Computed values

With r2SCAN on HSE06 geometries, we obtain for the C-C pair (CN–CN) in β-N4Si3 (charge -1, spin 1/2, on the N site with 3 Si at a mean 1.73 Å and the N site with 3 Si at a mean 1.73 Å, about C3h symmetry, nucleus: N with 3 Si at 1.73 to 1.76 Å, 2.94 Å from the atom with the most spin, mean of 6 alike) (remark: this charge is never the stable one; in a test radical the isotropic part was over 25% off the all-electron value) an isotropic part of the nitrogen-14 hyperfine tensor of 1.95 MHz and a dipolar hyperfine coupling T of ¹⁴N (A∥ = A_iso + 2T) of 0.44 MHz.